Computed values

- Ag1 Al1 F6 In2 (Fm3̄m, #225): PBEsol average volume per atom 15.1 Å³/atom
- Ba3S2Te (P-3m1): PBEsol Debye temperature Θ_D from the average sound velocity 221.3 K
- Ag3 Pt1 (Pm3̄m, #221), +1% axial strain in the [001] direction: rSCAN average volume per atom 16.7 Å³/atom
- Al3P2As (P3m1): PET-OMat-S (machine-learned potential) lowest optical-branch frequency at the BZ center (negative for an imaginary mode) 74.93 cm⁻¹
- Ag1 Cs1 S1 (P6̄m2, #187): PBEsol average volume per atom 28.2 Å³/atom
- C5 Si4 Ti1 (I4̄m2, #119): r2SCAN Hill shear modulus 120.3 GPa, E_Hill 303.5 GPa, elastic stiffness c11 468.0 GPa, elastic stiffness c12 30.24 GPa, elastic stiffness c13 134.5 GPa
- Br3 Cs1 K2 (Immm, #71): PBEsol (remark: without LO-TO splitting) highest-frequency Γ mode without LO–TO splitting 118 cm⁻¹
- La2PtCuN (P4/mmm): optB86b-vdW density of states N(E) averaged over approximately E_F ± 0.2 eV 0.625 states/eV per atom
- Br4 In2 Se1 (I4/mmm, #139): LDA hole eff. mass (directional harmonic avg.) 0.207 m₀, Hill shear modulus 9.18 GPa, E_Hill 23.92 GPa, elastic stiffness c11 36.54 GPa, elastic stiffness c12 13.18 GPa
- C1 N1 V1 Zr3 (Imm2, #44), lattice parameters set to Ti₃VCN values: r2SCAN density of states N(E) averaged over approximately E_F ± 0.2 eV 0.475 states/eV per atom
- Br1 H1 S1 Zr1 (Cm, #8): HSE06+D3 lattice parameter a 3.531 Å, c 20.06 Å, calculated density 4.695 g cm⁻³, average nearest-neighbour interatomic distance 2.343 Å, mean nearest-neighbour (NN) distance of zirconium for a coordination number of 3 2.043 Å
- Al1 Hf4 Pb1 (I422, #97): MACE-MPA-0 (machine-learned potential) average volume per atom 21.7 Å³/atom
- Hg4 Mg1 S3 Te2 (I4̄m2, #119): PBEsol elastic stiffness c44 16.05 GPa, Poisson's ratio (Voigt–Reuss–Hill average) 0.380, polycrystalline longitudinal elastic wave velocity v_l 3.128 km s⁻¹, S-wave velocity of the polycrystalline material 1.377 km s⁻¹, Debye temperature Θ_D from the average sound velocity 151.5 K
- Cd1 F2 N2 (C2/m, #12): PBEsol+D3(BJ) calculated E_gap 4.36 eV
- Co5 Ir1 Ta2 (Amm2, #38): HISS density of states N(E) averaged over approximately E_F ± 0.2 eV 0.289 states/eV per atom
- HgZn5S6 (P3m1): PBE0 calculated E_gap 2.69 eV